Computed values

cubic MgAu₂Gd (Fm3̄m) | HSE06 | formation energy: -0.72 eV per atom